DFT results

| crystal | symmetry | theory | result |
|---|---|---|---|
| calcium platinum gallium germanide Ca<sub>2</sub>Pt<sub>2</sub>Ga<sub>3</sub>Ge | Cm | DFT-r2SCAN | average Ca Bader charge 1.39 e; average Pt Bader charge -1.47 e; average Ga Bader charge 0.12 e; average Ge Bader charge -0.19 e |
| holmium cobalt germanide Ho<sub>2</sub>Co<sub>3</sub>Ge<sub>5</sub> | C2/c | DFT-r2SCAN | average Ho Bader charge 1.61 e; average Co Bader charge -0.40 e; average Ge Bader charge -0.41 e |
| LaScGeO<sub>5</sub> | C2/c | DFT-r2SCAN | average La Bader charge 2.22 e; average Sc Bader charge 2.13 e; average Ge Bader charge 2.43 e; average O Bader charge -1.35 e |
| tin bismuth antimonide Sn<sub>4</sub>BiSb | Pmmm | r2SCAN+rVV10 | average Sn Bader charge 0.06 e; average Bi Bader charge -0.04 e; average Sb Bader charge -0.19 e |
| intermetallic Sc<sub>5</sub>PtCu<sub>4</sub> | P4/mmm | DFT-r2SCAN | average Sc Bader charge 1.53 e; average Pt Bader charge -1.84 e; average Cu Bader charge -1.46 e |
| strontium manganese oxide SrMnO<sub>3</sub> | C2/m | r2SCAN+U | average Sr Bader charge 1.67 e; average Mn Bader charge 1.90 e; average O Bader charge -1.19 e |
| Tl4Te2Se5 | Cm | r2SCAN+rVV10 | average Tl Bader charge 0.52 e; average Te Bader charge 0.48 e; average Se Bader charge -0.61 e |
| calcium neptunium hafnium nitride Ca<sub>3</sub>NpHf<sub>2</sub>N<sub>6</sub> | C2/m | DFT-r2SCAN | average Ca Bader charge 1.43 e; average Np Bader charge 2.06 e; average Hf Bader charge 2.35 e; average N Bader charge -1.84 e |
| intermetallic Eu<sub>2</sub>Au<sub>6</sub>Al<sub>3</sub> | R-3c | DFT-r2SCAN | average Eu Bader charge 1.47 e; average Au Bader charge -1.30 e; average Al Bader charge 1.63 e |
| NaBS2O8 | P2/c | DFT-r2SCAN | average Na Bader charge 0.92 e; average B Bader charge 2.46 e; average S Bader charge 4.08 e; average O Bader charge -1.44 e |
| palladium niobium oxide PdNb<sub>2</sub>O<sub>6</sub> | C2/c | DFT-r2SCAN | average Pd Bader charge 1.01 e; average Nb Bader charge 2.87 e; average O Bader charge -1.12 e |
| intermetallic HfCo<sub>4</sub>Sn<sub>6</sub> | I-42m | DFT-r2SCAN | average Hf Bader charge 1.49 e; average Co Bader charge -0.56 e; average Sn Bader charge 0.12 e |
| AgTeO<sub>4</sub> | P2/m | r2SCAN+rVV10 | average Ag Bader charge 1.15 e; average Te Bader charge 3.31 e; average O Bader charge -1.11 e |
| intermetallic HfNb<sub>2</sub>Mo | Immm | DFT-r2SCAN | average Hf Bader charge 0.96 e; average Nb Bader charge 0.04 e; average Mo Bader charge -1.05 e |
| zirconium titanium copper nitride Zr<sub>2</sub>Ti<sub>4</sub>Cu<sub>3</sub>N<sub>3</sub> | C2/c | DFT-r2SCAN | average Zr Bader charge 1.56 e; average Ti Bader charge 1.46 e; average Cu Bader charge -1.10 e; average N Bader charge -1.88 e |
| intermetallic LaRhZn<sub>2</sub> | Pmmn | DFT-r2SCAN | average La Bader charge 1.32 e; average Rh Bader charge -1.22 e; average Zn Bader charge -0.05 e |